We ran HSE06+D3(BJ) on a molybdenum vacancy near the interface of amorphous HfO₂ on monolayer MoS₂ (3.1 Å deep in single-layer MoS₂ (interface 2), S-coordinated site, CN = 6) (remark: one site in one model; the carrier is trapped on other atoms nearby) and found that its integrated spin density in charge state -3 is 1 μ_B, its minimum sulfur–sulfur separation across the vacancy in the -3 charge state is 2.02 angstrom and its peak single-atom spin from Hirshfeld population analysis, on Mo, in the -3 charge state is 0.37 μ_B.
We ran HSE06 hybrid DFT on a Ge dangling bond (backed by three Ge) near the interface of GeO2 on Ge(110) (0.7 Å into the Ge from interface 2) (remark: one site in one model) and found that its integrated spin density in charge state -1 is 0.00 μ_B, its minimum bond length at the Ge atom (Ge–Ge bond), charge state -1 is 2.491 angstrom and its partial charge of the germanium atom from intrinsic atomic orbitals, charge state -1 is -0.07 e.
When a near-interfacial H_i defect in the a-SiO₂/single-layer MoS₂ heterostructure (0.4 Å into monolayer MoS₂ from interface 1, bonded to 1 O in charge state +1 and to 1 S in charge state -1) is calculated with HSE06+D3(BJ) (remark: one site in one model; its depth differs with its charge), the integrated spin density in charge state +1 is 0.00 μ_B, the nearest-neighbour distance of the H atom (H–O), q = +1 is 0.968 angstrom and the partial charge of the hydrogen atom from intrinsic atomic orbitals, charge state +1 is 0.48 e.
When near-interfacial V_O in an amorphous La₂O₃/SiO₂ bilayer, both layers amorphous (d = 2.4 Å from interface 1 into a-La₂O₃, local coordination 3 × La) is calculated with HSE06 hybrid DFT (remark: one site in one model), the integrated spin density in charge state +1 is 1 μ_B, the minimum lanthanum–lanthanum separation across the vacancy in the +1 charge state is 4.15 angstrom and the peak single-atom spin from Hirshfeld population analysis, on La, in the +1 charge state is 0.21 μ_B.